DFT results

formula, space group, case, theory, remark, result, experiment
IrCo14Ni, P4/mmm, "V_Co^{0} defect (site 5 of 5), 32-atom supercell", r2SCAN, -, density of states N(E) averaged over approximately E_F ± 0.4 eV 0.816 states/eV per atom; spin polarization near the Fermi level -65.59 %; net μ_spin per cell 53.93 Bohr magnetons; max. atomic spin moment m_s 2.041 Bohr magnetons, -
CdTe, P42/mnm, "As_Te defect, 1 in every 16 substituted", PBEsol, -, calculated largest energy gap near the Fermi level 0.721 eV; calculated energy gap between occupied and unoccupied states 0.000 eV, undoped CdTe (F-43m): band gap = 1.56 eV (bulk)
CaPtGa5, P4/mmm, "Zn_Ga defect (12-fold site), 1 in every 20 substituted", r2SCAN+SOC, -, density of states N(E) averaged over approximately E_F ± 0.4 eV 0.284 states/eV per atom, -
CeFe2P2 (100), I4/mmm, 5.7 Å thick film, r2SCAN, -, γ_surf 2.16 J m⁻², -
Sn3As2Se6, P-3, "Ag substituting for Sn (6-fold site), 1 in 9", rev-vdW-DF2, -, ΔE_sub 0.66 eV, -
In2Al3P3As2, Imm2, -, HSE06, -, a 4.034 angstrom; lattice parameter b 4.054 angstrom; length of lattice vector c 28.62 angstrom; ρ 3.926 g/cc; nearest-neighbor distance averaged over all atoms 2.439 angstrom; smallest interatomic separation 2.394 angstrom, -
Sc2Au3In, P-3m1, -, PBEsol, without LO-TO splitting, highest Γ-point phonon frequency 236 cm⁻¹, -
Ru2AlP (100), Cmcm, 4.6 Å thick film, r2SCAN, -, workfunction 4.33 eV, -
Au5Al (10-10), P-62m, 8.6 Å thick film, HSE06, -, density of states N(E) averaged over approximately E_F ± 0.2 eV 0.269 states/eV per atom, -
Fe6CoPd5 (001), Immm, 11.2 Å thick film, r2SCAN, -, workfunction 4.47 eV, -
Ge5Si11, Cm, "Pb_Si defect (site 11 of 11), 1 in every 22 substituted", PBEsol, -, ΔE_sub 1.34 eV, -
K2NiF4-type Ca2SiO4 (001), -, 11.6 Å thick film, LDA, -, ionization energy 4.35 eV, -
Ti4C2AsP (11-20), P-6m2, 7.8 Å thick film, v2-sregTM, -, density of states N(E) averaged over approximately E_F ± 0.2 eV 0.411 states/eV per atom, -
Ag3Al5, P4/mmm, -, EAM (force field), -, modulus of rigidity (Hill average) 28.24 GPa; VRH-averaged elastic modulus E 76.56 GPa; elastic stiffness c11 127.8 GPa; elastic stiffness c12 58.53 GPa; elastic stiffness c13 75.87 GPa; elastic stiffness c33 119.4 GPa, -
MnFeAl (100), P4/nmm, 7.0 Å thick film, PBEsol, -, workfunction 3.85 eV, -
ScNb2Si2 (100), P4/mbm, 6.9 Å thick film, HISS, -, density of states N(E) averaged over approximately E_F ± 0.2 eV 0.582 states/eV per atom, -
ZrTi3Te12, Cm, -, HSE06+D3(BJ), -, density of states N(E) averaged over approximately E_F ± 0.4 eV 0.239 states/eV per atom, -
Cd6ZnS2Se5, R3m, "Ga_Cd defect (site 1 of 6), 1 in every 24 substituted", PBEsol, doubtful, ΔE_sub 0.58 eV, -
CaO2, Immm, "(001) surface, 6.8 Å film", optB88-vdW, -, ionization energy 3.98 eV, -
Ta4IrCo (101), P4/mcc, 5.9 Å thick film, HSE06, doubtful: it includes the strain energy of another functional's geometry, γ_surf 2.94 J m⁻², -
AlSb (010), Cm, 9.6 Å thick film, r2SCAN, -, density of states N(E) averaged over approximately E_F ± 0.2 eV 0.186 states/eV per atom, -
RhAuIn4, P4/mmm, "(101) surface, 14.8 Å film", SevenNet-0 (machine-learned potential), -, γ_surf 0.50 J m⁻², -
Ni3In7, Im-3m, "Pb substituting for In (4-fold site), 1 in 28", r2SCAN, -, density of states N(E) averaged over approximately E_F ± 0.4 eV 0.261 states/eV per atom, -
Zn2Lu2AlGaSe2Te6, P1, -, GAM, -, formation energy per atom -0.43 eV atom⁻¹, -